First-principles data

Within r2SCAN, Sb_Sc in monoclinic ordered Sc0.125Al0.875N (Cm, #8) (atomically ordered alloy) is found to have a distance from the Sb atom to its nearest neighbour, N (charge +2) of 1.96 Å, a displacement of the Sb atom from the lattice site (charge +2) of 0.03 Å, a distance from the Sb atom to its nearest neighbour, N (charge +1) of 2.04 Å, a displacement of the Sb atom from the lattice site (charge +1) of 0.14 Å, a distance from the Sb atom to its nearest neighbour, N (charge 0) of 2.05 Å and a displacement of the Sb atom from the lattice site (charge 0) of 0.10 Å.